First-principles data

We ran r2SCAN+rVV10 on C20H25NO5 (P1) and found that its electron effective mass at 3° from the c axis is 2.5 m_0, its electron effective mass at 6° from the b axis is 18 m_0 and its conduction-band effective mass 4° off the bc-plane normal is 34 m_0.

We ran r2SCAN+rVV10 on thallium bismuth fluoride (Tl4BiF7) (C2/m) and found that its electron effective mass in a direction tilted 2 degrees from the a axis is 0.39 m_0, its electron effective mass me* at 2° from the (001) normal is 0.78 m_0 and its electron effective mass along b is 0.92 m_0.

We ran r2SCAN+U on Ca2Fe(BO3)2 (P-1) and found that its electron effective mass in a direction tilted 11 degrees from the a axis is 7.6 m_0 and its electron effective mass at 9° from the c axis is 18 m_0.

We ran r2SCAN+rVV10 on cesium scandium protactinium selenide (Cs2Sc2PaSe6) (C2/m) and found that its electron effective mass in a direction tilted 6 degrees from the a axis is 0.99 m_0, its electron effective mass along b is 1.4 m_0 and its electron effective mass me* at 6° from the (001) normal is 1.7 m_0.